{"formula": "clean tungsten (110) surface", "case": "tetrakis(dimethylamido)hafnium adsorbed on a full inhibitor layer of 1,2-ethanedithiol (bound by ethanedithiol → C2H4* + 2 S* + H2; 2.0 per nm²), 1.48 nm² cell", "xc": "transition-state theory on optB88-vdW//r²SCAN+rVV10", "remark": "not checked against measurements; the inhibitors move aside, over an unknown barrier; with estimated vibrations", "Arrhenius E_a for molecular desorption at 250 °C [eV]": 1.19, "log10 of the first-order rate constant for molecular desorption in s⁻¹ at 150 °C": 9.5, "log10 of the first-order rate constant for molecular desorption in s⁻¹ at 250 °C": 12.2}
{"formula": "a-Al2O3 with a surface OH coverage of 7.2 per nm²", "case": "MoCl5 adsorbed on a full inhibitor layer of ethanol (bound by EtOH + OH* → C2H5O* + H2O; 5.4 per nm²), 1.11 nm² cell", "xc": "transition-state theory on r²SCAN+rVV10", "remark": "not checked against measurements; one patch of a glass that a learned potential made; the slab has a lower form; with estimated vibrations", "Arrhenius E_a for molecular desorption at 400 °C [eV]": 0.92, "log10 of the desorption prefactor of the molecularly adsorbed species in s⁻¹ at 400 °C": 19.4, "log10 of the first-order rate constant for molecular desorption in s⁻¹ at 250 °C": 10.5, "log10 of the first-order rate constant for molecular desorption in s⁻¹ at 400 °C": 12.5}
{"formula": "methylated amorphous SiO2 with 2.8 Si-CH3/nm² and 1.4 OH/nm² (model of SiOCH)", "case": "RuO4 adsorbed on a full inhibitor layer of 1,3-dimethylimidazol-2-ylidene (bound by IMe + H* → C5H9N2*; 0.7 per nm²), 1.45 nm² cell", "xc": "transition-state theory on r²SCAN+rVV10", "remark": "not checked against measurements; one patch of a glass that a learned potential made; the slab may have a lower form; with estimated vibrations", "Arrhenius E_a for molecular desorption at 250 °C [eV]": 0.38, "log10 of the desorption prefactor of the molecularly adsorbed species in s⁻¹ at 250 °C": 15.4, "log10 of the first-order rate constant for molecular desorption in s⁻¹ at 150 °C": 10.9, "log10 of the first-order rate constant for molecular desorption in s⁻¹ at 250 °C": 11.8, "log10 of the first-order rate constant for molecular desorption in s⁻¹ at 350 °C": 12.3}
{"formula": "a-Ta2O5 with a surface OH coverage of 4.7 per nm²", "case": "HfCl4 adsorbed on a full inhibitor layer of butanethiol (bound by BuSH + OH* → C4H9S* + H2O; 3.1 per nm²), less one molecule per cell,, 1.27 nm² cell", "xc": "transition-state theory on HSE06-D3(BJ)//r²SCAN+rVV10", "remark": "not checked against measurements; one patch of a glass that a learned potential made; the slab has a lower form; with estimated vibrations", "Arrhenius E_a for molecular desorption at 250 °C [eV]": 2.04, "log10 of the first-order rate constant for molecular desorption in s⁻¹ at 150 °C": -7.0, "log10 of the first-order rate constant for molecular desorption in s⁻¹ at 250 °C": -2.3, "log10 of the first-order rate constant for molecular desorption in s⁻¹ at 350 °C": 0.8}
{"formula": "amorphous Si3N4, surface groups: 4.3 NH2/nm² + 4.3 NH/nm²", "case": "tetrakis(ethylmethylamido)hafnium adsorbed on a full inhibitor layer of acetic acid (bound by AcOH + NH2* → C2H3O2* + NH3; 4.3 per nm²), 1.16 nm² cell", "xc": "transition-state theory on r²SCAN+rVV10", "remark": "not checked against measurements; crowded by its periodic images; one patch of a glass that a learned potential made; the slab has a lower form; with estimated vibrations", "Arrhenius E_a for molecular desorption at 250 °C [eV]": 0.88, "log10 of the desorption prefactor of the molecularly adsorbed species in s⁻¹ at 250 °C": 20.4, "log10 of the first-order rate constant for molecular desorption in s⁻¹ at 150 °C": 10.0, "log10 of the first-order rate constant for molecular desorption in s⁻¹ at 250 °C": 12.0}
{"formula": "clean copper (111) surface", "case": "H2O adsorbed on a full inhibitor layer of 3-hexyne (bound by hexyne → C6H9* + ½ H2; 2.7 per nm²), 1.48 nm² cell", "xc": "transition-state theory on optB88-vdW//r²SCAN+rVV10", "remark": "r2SCAN+rVV10 missed its lab check on layers' densities and losses", "Arrhenius E_a for molecular desorption at 250 °C [eV]": 0.26, "log10 of the first-order rate constant for molecular desorption in s⁻¹ at 150 °C": 11.4, "log10 of the first-order rate constant for molecular desorption in s⁻¹ at 250 °C": 12.0, "log10 of the first-order rate constant for molecular desorption in s⁻¹ at 350 °C": 12.4, "log10 of the first-order rate constant for molecular desorption in s⁻¹ at 450 °C": 12.7}
{"formula": "clean molybdenum (110) surface", "case": "bis(ethylcyclopentadienyl)ruthenium adsorbed on a full inhibitor layer of pyridine (bound by pyridine → C5H4N* + ½ H2; 4.6 per nm²), less one molecule per cell,, 1.54 nm² cell", "xc": "transition-state theory on rev-vdW-DF2//r²SCAN+rVV10", "remark": "not checked against measurements; with estimated vibrations", "Arrhenius E_a for molecular desorption at 250 °C [eV]": 0.69, "log10 of the first-order rate constant for molecular desorption in s⁻¹ at 150 °C": 10.0, "log10 of the first-order rate constant for molecular desorption in s⁻¹ at 250 °C": 11.6, "log10 of the first-order rate constant for molecular desorption in s⁻¹ at 350 °C": 12.7}
{"formula": "a-HfO2 with a surface OH coverage of 6.7 per nm²", "case": "tetrakis(tert-butoxo)hafnium adsorbed on a full inhibitor layer of acetylacetone (enol) (bound by Hacac + OH* → C5H7O2* + H2O; 3.3 per nm²), 1.19 nm² cell", "xc": "transition-state theory on ωB97M-V//r²SCAN+rVV10", "remark": "not checked against measurements; crowded by its periodic images; one patch of a glass that a learned potential made; with estimated vibrations", "Arrhenius E_a for molecular desorption at 250 °C [eV]": 1.08, "log10 of the first-order rate constant for molecular desorption in s⁻¹ at 150 °C": 8.0, "log10 of the first-order rate constant for molecular desorption in s⁻¹ at 250 °C": 10.4, "log10 of the first-order rate constant for molecular desorption in s⁻¹ at 350 °C": 12.1}
{"formula": "clean ruthenium (0001) surface", "case": "RuO4 adsorbed on a full inhibitor layer of acetic acid (bound by AcOH → C2H3O2* + ½ H2; 7.6 per nm²), 1.57 nm² cell", "xc": "transition-state theory on r²SCAN+rVV10", "remark": "not checked against measurements; each molecule is taken to wait as the bound ion; the adsorbed precursor is ionized, so this holds only at about one per cell; with estimated vibrations", "Arrhenius E_a for molecular desorption at 250 °C [eV]": 1.04, "log10 of the desorption prefactor of the molecularly adsorbed species in s⁻¹ at 250 °C": 15.4, "log10 of the first-order rate constant for molecular desorption in s⁻¹ at 150 °C": 3.0, "log10 of the first-order rate constant for molecular desorption in s⁻¹ at 250 °C": 5.4, "log10 of the first-order rate constant for molecular desorption in s⁻¹ at 350 °C": 7.0}
{"formula": "Mo native oxide, modeled as a-MoO3 with 4.1 OH/nm²", "case": "3-hexyne adsorbed, 1.46 nm² cell", "xc": "transition-state theory on r²SCAN+rVV10", "remark": "not checked against measurements; one patch of a glass that a learned potential made", "Arrhenius E_a for molecular desorption at 250 °C [eV]": 0.48, "log10 of the desorption prefactor of the molecularly adsorbed species in s⁻¹ at 250 °C": 16.8, "log10 of the first-order rate constant for molecular desorption in s⁻¹ at 150 °C": 11.1, "log10 of the first-order rate constant for molecular desorption in s⁻¹ at 250 °C": 12.2, "log10 of the first-order rate constant for molecular desorption in s⁻¹ at 350 °C": 12.9}
{"formula": "bare TiN(100)", "case": "tricarbonyl(trimethylenemethane)ruthenium adsorbed on a full inhibitor layer of bis(dimethylamino)dimethylsilane (bound by SiMe2(NMe2)2 → SiC4H12N* + C2H6N*; 1.1 per nm²), 1.78 nm² cell", "xc": "transition-state theory on rev-vdW-DF2//r²SCAN+rVV10", "remark": "not checked against measurements; its electronic state is in doubt; with estimated vibrations", "Arrhenius E_a for molecular desorption at 250 °C [eV]": 0.57, "log10 of the first-order rate constant for molecular desorption in s⁻¹ at 150 °C": 10.7, "log10 of the first-order rate constant for molecular desorption in s⁻¹ at 250 °C": 12.0, "log10 of the first-order rate constant for molecular desorption in s⁻¹ at 350 °C": 12.9}